Simulation summary

Formula  Space group  Case  Functional  Remark  Result
amorphous InZnO_x (In/Zn = 1/1)  -  O atom (bonded to 4 Zn; 3.35 Å from the defect) at an O vacancy (charge 0; the missing O was bonded to 1 In and 2 Zn; nearest metals Zn at 1.4 Å, Zn at 1.7 Å, In at 1.9 Å, Zn at 3.4 Å and Zn at 3.5 Å)  LAK on r2SCAN geometries  such values missed their lab check; a learned potential made the glass  ¹⁷O quadrupolar coupling constant C_Q 2.81 MHz
bilayer of a-HfO$_2$ on top of a-InGaZnO$_4$  -  O atom (bonded to 1 Ga at 1.83 Å and 2 Zn at 1.91 to 1.97 Å; 4.8 Å from the defect's centre; 1.4 Å into the amorphous InGaZnO4 from the interface) at an O vacancy (charge 0; 2.4 Å into the amorphous InGaZnO4 from the interface) in a stack  HSE06 ΔSCF  atoms' shifts narrowly missed their lab check; one small model of the interface; includes a wider rearrangement of the stack; atoms move off their sites; not converged with the cell's size  O 1s binding energy shift relative to the average inside the defect-free amorphous InGaZnO$_4$ -0.84 eV
Si-centred dangling bond with mixed Si₂O back-bonding near SiO$_2$ on Si-strained Si$_{0.75}$Ge$_{0.25}$(001)  -  0.7 Å into the Si0.75Ge0.25 from interface 2, total charge 0, reaction: Si• + H2O → Si-OH + H  HISS + transition-state theory with a kT/h prefactor  one path at one site in one model; the bonds that change differ from those named; the released atom ends up bonded, not free; an end point may not be fully relaxed; only one step of a longer route, starting from an intermediate; not checked against measurements  log10(k$_{reverse}$ [s⁻¹]) at 125 °C, incl. ZPE -1.4; log10(k$_{reverse}$ [s⁻¹]) at 400 °C, incl. ZPE 4.7
the aqueous cleavage of the Hf-O bond of Hf(OH)3-OHf(OH)3 (a cluster model of HfO2) by acid hydrolysis with H3O⁺  -  4 further explicit waters, etchant at 1 mol/L, hydrolysis  ωB97M-V/SMD//B3LYP-D4  this method missed its lab check; includes the metal's uptake of water; the metal may hold too few waters; forms with a further bridge, which can be much lower, were left out  electronic energy of the reactant complex relative to the isolated reactants -224.7 kJ mol⁻¹; E$_{el}$(TS) − ΣE_el(isolated reactants) for Hf–O cleavage -162.0 kJ mol⁻¹; E$_{el}$(product complex) − E$_{el}$(separated reactants) -189.6 kJ mol⁻¹
α-cristobalite SiO$_2$(101) with a single-silanol surface concentration of 4.9 × 10¹⁴ cm⁻²  -  reaction O-ZnCl* + H2O → O-Zn(OH)* + HCl (co-reactant's ligand exchange; following O-H* + ZnCl2 → O-ZnCl* + HCl; the grafted Zn is bonded to one O and one OH of the surface), simulation box cross-sectional area: 1.63 nm2  HSE06-D3(BJ)//r2SCAN+rVV10  r2SCAN+rVV10 missed its lab check on barriers  transition-state energy above the adsorbed reactants 1.55 eV; transition state energy E$_{TS}$ referenced to the non-interacting reactants 0.57 eV; ΔE‡_rev (adsorbed products → TS) 0.08 eV; overall energy barrier including desorption (largest rise from any state to a subsequent one) 1.92 eV
the reaction SiH3Cl* → SiH3* + Cl* on Si-terminated NiSi2(111) precovered with 1.7 PF3 per nm²  -  1.15 nm² cell  harmonic transition-state theory on rev-vdW-DF2  this method missed its lab check on clean surfaces' barriers; only an estimate, as no saddle converged  log₁₀ of the forward rate constant k$_f$ (s⁻¹) at 200 °C 7.0; log₁₀ of the forward rate constant k$_f$ (s⁻¹) at 300 °C 7.7; log₁₀ of the forward rate constant k$_f$ (s⁻¹) at 400 °C 8.3
wurtzite BeO  P6$_3$mc  B substituting for Be, total magnetic moment 1 μB for q = -2 and 0 μB for q = -3, metastable configuration at q = -3  HISS  it has rearranged away from the named sites; one charge is never the lowest (negative U); such values missed their lab check  E$_{rel}$ (q = -2, from the q = -3 geometry) 2.19 eV; S$_{HR}$ in charge state -2, from the geometry of charge state -3 32; effective phonon energy at charge -2, -2/-3 configuration coordinate 62 meV; E$_{rel}$ (q = -3, from the q = -2 geometry) 1.99 eV; S$_{HR}$ in charge state -3, from the geometry of charge state -2 28; effective phonon energy at charge -3, -2/-3 configuration coordinate 64 meV
bare Ru(0001)  -  ordered monolayer of the carboxylic acid C8H8O2 (R-COOH → RCOO* + ½ H2, R = benzyl)  rev-vdW-DF2  this kind of calculation missed its lab check  surface coverage that minimizes the energy per molecule (out of 3.17, 3.97 and 4.54) 3.97 molecules/nm²
4H-SiC  -  C-vacancy pair (C$_{\mathrm{Si}}$–Va$_{\mathrm{Si}}$), 4H polytype, charge -2, Cs symmetry, local vibrational mode: the 3rd highest of 4 found about its light atoms, mainly a stretch of C-C, in a phonon gap  r2SCAN  its lab check passed, but had no case like this; the ground state's spin is unsure; further local modes may be missing  harmonic frequency ω 676 1/cm; ω$_{harm}$ (¹²C → ¹³C at the defect's C) 673 1/cm; harmonic wavenumber for ¹²C → ¹³C substitution at a site 1.69 Å from the C atom of the defect 663 1/cm
C  Fd-3m  Si on C's site next to interstitial H, net spin 1 μB at charge 0 and 0 μB at charge -1, in a metastable form at charge -1  DD-r2SCAN  the pair isn't bound at some charges; such values missed their lab check  0 K emission peak width (FWHM) for capture of a CBM electron by the 0 charge state 0.31 eV; PL band width W(0 K) for hole capture by the -1 state 0.29 eV
an extra Cl atom in amorphous W36Si14N50  -  mean over cells, most stable site half filled in equilibrium with ideal Cl2 gas  r2SCAN  not checked against measurements; a cell of the glass isn't fully settled; a site's energy may be too low, if the glass itself settled; a most stable site has a host atom moved to another place, and a lower one may have been missed; a learned potential made the glass  decimal logarithm of the gas-phase pressure in bar at 25 °C -35.4; decimal logarithm of the gas-phase pressure in bar at 100 °C -26.4; decimal logarithm of the gas-phase pressure in bar at 400 °C -10.7
an isolated pair of neutral Ta and Pb atoms  -  lowest electronic state found, classical scattering by the repulsive part of the potential, Pb striking Ta at rest, by laboratory energy  scalar-relativistic r2SCAN  not checked against measurements  nuclear stopping cross-section S$_n$(E) at E = 215 eV 635 eV Å²; nuclear stopping cross-section S$_n$(E) at E = 644 eV 1250 eV Å²; nuclear stopping cross-section S$_n$(E) at E = 2145 eV 2440 eV Å²; nuclear stopping cross-section S$_n$(E) at E = 6435 eV 4260 eV Å²
Si0.5Ge0.5(100), with OH on each dimer's Si and H on its Ge, on alternate sides of the row  -  gain peak (mostly the Ge-H stretch of GeH bonded to Ge and two Si) in the infrared difference spectrum (after less before, reacting groups only, field normal to the surface, 20 cm-1 line width) of the step O-H* + MoO2Cl2 → O-MoO2Cl* + HCl, 1.2 nm² cell  r2SCAN+rVV10  not checked against measurements; one random arrangement of the alloy; the product may have lower forms  IR intensity gain per cell, expressed as a single line of equal peak height 25 km/mol
clean Mo(110)  -  F atom (bonded to C, and to Mo of the surface; F-C 1.45 Å, F-surface Mo 2.34 Å; one of 2 alike) of intact adsorbed hexafluorobutadiene, surface coverage 0.89 nm⁻²  RPBE ΔSCF on r2SCAN+rVV10 geometries  not checked against measurements; at best metastable, as a reacted form is lower  E$_B$(F 1s) plus adsorbate-free surface work function, minus E$_B$ of F bonded to C in gaseous C$_4$F$_6$ (F–C 1.31 Å) -4.33 eV
silicon nitride Si-N scission by OH⁻ with N(CH$_3$)$_4$⁺ (aqueous, cluster model SiH(OH)$_2$-NHSiH$_3$)  -  3 more waters included explicitly, 1 mol dm⁻³ etchant with its components already associated, proceeds associatively  B3LYP-D4/C-PCM  this method missed its lab check; ωB97M-V's Si-N barriers are far below those from measured etch rates  Gibbs free energy increase at 25 °C between the two points that define the ωB97M-V barrier 79.7 kJ mol⁻¹
amorphous InGaO_x (In/Ga = 1/5)  -  O atom (bonded to 2 In and 1 Ga at 1.88 to 2.09 Å), pristine, quenched model 3  HSE06 on r2SCAN geometries  such values missed their lab check; a learned potential made the glass  ¹⁷O quadrupolar coupling constant C_Q 6.42 MHz